Task: estimate the LDA result for Ag4O3 [I41/amd, No. 141].
Answer: density of states within about 0.4 eV of the Fermi level 0.429 states/eV per atom

Task: estimate the r²SCAN result for In2Cu2Sr [I4/mmm, No. 139].
Answer: volume 22.1 Å³ per atom

Task: estimate the GGA-PBEsol result for Sr2AuBiO6 [C2/m] (-0.8% biaxial strain in the (010) plane) (remark: without LO-TO splitting).
Answer: top optical phonon 666 cm⁻¹

Q: What does EAM (force field) give for Al4CuMo [P4/mmm, No. 123] (remark: doubtful: it relaxed to a cell whose proportions differ from the given one's by over 8%)?
A: The lowest optical phonon at the zone centre (negative if imaginary) is 76.69 cm⁻¹.

Task: estimate the HSE result for La3YBi4 [Cmmm] (remark: without LO-TO splitting).
Answer: top optical phonon 149 cm⁻¹

Q: What does GGA-PBEsol give for Ti2B [R-3m]?
A: The density of states within about 0.2 eV of the Fermi level is 0.913 states/eV per atom and the mean Fermi velocity is 2.367 10⁵ m/s.

Task: estimate the r²SCAN result for CaNi4O8 [R-3m] (-1% uniaxial strain along [0001]).
Answer: lowest optical phonon at the zone centre (negative if imaginary) 147.3 cm⁻¹

Task: estimate the r²SCAN result for GaZn2LiO4 [I-42m, No. 121].
Answer: energy of formation -1.91 eV per atom